Computed values

Compound, Space group, System, Method, Minimum optical phonon frequency ω_min at the Γ point (imaginary modes negative) [1/cm]
ordered NaMg0.5Zn0.5As, P-4m2, under biaxial strain of +2% in the (001) plane, DFT-LDA, 99.15
1T-HfS2, P-3m1, +3.38% shear strain between [1-100] and [11-20], optB88-vdW, 130.6